Calculated properties

r2SCAN ΔSCF on HSE06 geometries predicts that a Ge atom (bonded to 3 Si at 2.39 to 2.48 Å; 2.0 Å from the defect's centre; 7.8 Å into the Si0.5Ge0.5 from the other interface) at a Si vacancy (charge -2; 7.7 Å into the Si0.5Ge0.5 from the interface) in a stack of coherently strained Si₀.₅Ge₀.₅ on (001) silicon (remark: atoms' shifts narrowly missed their lab check; one small model of the interface; not converged with the cell's size) has a Ge 2p core-level shift (CLS) referenced to the same atom in the defect-free cell of -1.04 eV.